Calculated properties

Q: What does TPSS give for C15 Laves phase TaV$_{2}$?
A: The density of states within about 0.4 eV of the Fermi level is 1.363 states/eV per atom.

Q: What does HISS give for TiNb2CoIr2Al6 (space group Cmmm)?
A: The density of states within about 0.4 eV of the Fermi level is 0.258 states/eV per atom and the energy of mixing from Ti3CoIr2Al6 and Nb3CoIr2Al6 in the Cmmm structure is -17.48 meV/atom.

Task: estimate the SG4 result for PtSe (space group P42/mmc).
Answer: density of states within about 0.4 eV of the Fermi level 0.286 states/eV per atom and highest zone-centre vibration of the computed cell 286.3 cm⁻¹

Task: estimate the AM05 result for TiTaO$_{4}$ (space group I4$_{1}$md).
Answer: density of states within about 0.4 eV of the Fermi level 0.497 states/eV per atom, spin polarisation near the Fermi level 53.62 % and largest spin moment on one atom 0.510 μB